Compound, Space group, Case, Functional, Conduction-band effective mass [m₀]
Sn2Si3C5, "R3m, no. 160", "+3% equibiaxial strain in (10-10), other strain components zero", PBEsol, 0.32